Calculations on a gallium atom occupying a germanium lattice site (9-fold site) in Ta5Ge3 in No. 69 (substituted fraction x = 1/12) with DFT-PBE yield a ΔE_sub of -0.03 eV.